Simulation summary

At the r²SCAN level, Cu substituting for Cr in WCrMn4 (space group F-43m) (1 in 4) (remark: doubtful: the cell isn't fully relaxed) shows a density of states within about 0.4 eV of the Fermi level of 1.077 states/eV per atom, a spin polarisation near the Fermi level of 48.47 %, a net spin moment of the cell of 26.66 μB and a largest spin moment on one atom of 2.574 μB.

At the GGA-PBEsol level, a neutral H interstitial in Ru5Si3 (space group P63/mcm) (32-atom cell) shows a density of states within about 0.4 eV of the Fermi level of 0.710 states/eV per atom.

At the r2SCAN-L level, V$_{\mathrm{Ir}}$ (q = 0) (8-fold site) in tetragonal Ir$_{3}$InAl$_{2}$ (space group P4/mmm) (24-atom simulation cell) shows a density of states within about 0.4 eV of the Fermi level of 0.279 states/eV per atom.

According to r²SCAN, hexagonal VSe$_{2}$ (vanadium diselenide) (space group P6$_{3}$/mmc) has a density of states within about 0.4 eV of the Fermi level of 0.473 states/eV per atom, a spin polarisation near the Fermi level of 46.81 % and a largest spin moment on one atom of 1.244 μB.